Simulation summary

## CH3CH(CH3)OH adspecies on the Al termination of Al3Ti(110)
rev-vdW-DF2 results
remark: this method missed its lab check on binding energies
harmonic Gibbs free energy of adsorption at 10 Pa and 200 °C: 0.41 eV
harmonic Gibbs free energy of adsorption at 10 Pa and 300 °C: 0.65 eV
harmonic Gibbs free energy of adsorption at 10 Pa and 400 °C: 0.89 eV

## low-density non-crystalline InGaZnO4 (mass density 5.24 g/cm³), O atom (neighbours Zn at 1.98 Å (which has 4 O), In at 2.09 Å (4 O), In at 2.10 Å (5 O); 3.52 Å from the defect) at an O vacancy holding one H (charge 0; as H on metal; the missing O was bonded to 1 In, 1 Ga and 1 Zn; nearest metals Zn at 1.9 Å, In at 2.3 Å, Ga at 3.2 Å, In at 3.7 Å and In at 3.8 Å)
LAK on r²SCAN geometries results
remark: a learned potential made the glass; it may ionize in a larger cell; this form is never the stable one in HSE06
spin-up minus spin-down s-electron count in the atomic PAW sphere: 0.010 electrons
np↑ − np↓ within the atomic PAW sphere: 0.017 electrons

## transition state of the gas-phase reaction Ru(C2H5)Cp(CO)2 + cyclo[NHSiH2NHSiH2] → Ru(NHSiH2NHSiH2CH2CH3)Cp(CO)2, singlet path; second reactant: a molecular model of a silazane ring of two Si; surface modeled: silicon nitride
ωB97X-D3(BJ) results
interatomic distance R(Ru-C) of the cleaving bond: 2.41 angstrom
MBO of the breaking Ru–C bond: 0.33
interatomic distance R(Si-N) of the cleaving bond: 2.00 angstrom
MBO of the breaking Si–N bond: 0.54
d(Ru–N) of the forming bond: 2.10 angstrom
Mayer bond order of the incipient Ru···N bond: 0.44

## 4H-SiC (P63mc), interstitial C, 4H polytype, charge -2, on the C site with 4 Si at 1.89 Å
r2SCAN results
remark: such values missed their lab check
initial-state C 1s core-level shift ΔEB with respect to the perfect crystal for the atom at 3.0 Å from the defect centre: -0.80 eV
initial-state C 1s core-level shift ΔEB with respect to the perfect crystal for the atom at 3.1 Å from the defect centre: -0.66 eV
initial-state C 1s core-level shift ΔEB with respect to the perfect crystal for the atom at 3.3 Å from the defect centre: -0.60 eV
initial-state C 1s core-level shift ΔEB with respect to the perfect crystal for the atom at 3.6 Å from the defect centre: -1.11 eV

## O vacancy in the vicinity of the a-InGaZn4O7/a-HfO2 interface, 2.0 Å from interface 2 in a-InGaZn4O7, coordinated by 1 Ga, 1 In and 2 Zn, EF at the a-InGaZn4O7 VBM, chemical potential referenced to O2 molecules
r2SCAN results
remark: one site in one model; includes a wider rearrangement of the stack; not converged with the cell's size; not checked against measurements
E_form(q = +1): 2.87 eV

## In-Ga-O in the amorphous phase (In:Ga at. ratio 3:1), O atom (bonded to 2 In and 1 Ga; 3.21 Å from the defect) at an O vacancy (charge +2; the missing O was bonded to 3 In and 1 Ga; nearest metals In at 2.4 Å, In at 2.4 Å, In at 2.7 Å, Ga at 3.0 Å and Ga at 3.5 Å)
HSE06 on r²SCAN geometries results
remark: such values missed their lab check; a learned potential made the glass; includes a lasting rearrangement of the glass
C_Q(¹⁷O): 5.45 MHz

## CH3CHOH(ads) → CH3CHO(ads) + H(ads) on the Co(0001) surface
harmonic transition-state theory on rev-vdW-DF2 results
remark: this method missed its lab check on barriers
base-10 logarithm of the forward reaction rate constant in s⁻¹ at 200 °C: 8.4
base-10 logarithm of the forward reaction rate constant in s⁻¹ at 300 °C: 9.3
base-10 logarithm of the forward reaction rate constant in s⁻¹ at 400 °C: 10.0
log10 kb (s⁻¹ per site, unit coverages) at 300 °C: 2.8

## In-Ga-O in the amorphous phase (In:Ga at. ratio 2:1), Ga atom (bonded to 4 O; 3.43 Å from the defect) at an O vacancy holding one H (charge +1; as H on metal; the missing O was bonded to 2 In and 1 Ga; nearest metals Ga at 1.9 Å, In at 2.0 Å, In at 2.1 Å, Ga at 3.4 Å and In at 3.6 Å)
HSE06 on r²SCAN geometries results
remark: such values missed their lab check; a learned potential made the glass
⁷¹Ga NMR quadrupolar coupling parameter C_Q: -11.9 MHz